DFT results

formula; space group; case; functional; electron work function [eV]
Nb3BN; R-3; (01-12) surface; r2SCAN meta-GGA; 3.6
ScMn2Co4Ga; P4/mmm; (211) surface; r2SCAN meta-GGA; 3.7
(121)-oriented Li5SiSb4 surface; P4/m; -; r2SCAN meta-GGA; 3.9
Ba6Zn2Ga; Fmmm; (010) surface; r2SCAN+rVV10; 2.6
(10-14)-oriented Ta6Zn7 surface; R-3m; -; r2SCAN meta-GGA; 4.2
(112)-oriented CaCu2Si2 surface; I4/mmm; -; r2SCAN meta-GGA; 4.3
(21-30)-oriented Pb4Bi3 surface; P63/m; -; r2SCAN+rVV10; 3.9
(01-18)-oriented Pt3Ga2 surface; R-3; -; DFT (PBEsol); 5.0
(40-1)-oriented YC surface; C2/m; -; r2SCAN+rVV10; 3.5
(10-1)-oriented TaSb2 surface; C2/m; -; r2SCAN meta-GGA; 4.9
(101)-oriented FeCoSi2 surface; P21; -; r2SCAN meta-GGA; 5.0
(010)-oriented Nd3MoCr2B12 surface; C2/m; -; r2SCAN meta-GGA; 2.7